Computed values

Within r2SCAN+D3(BJ), the P_S defect (site 1 of 3) in trigonal TaMoS3Se in P3m1, No. 156 (1 out of 12) is found to have a substitutional energy of 2.22 eV.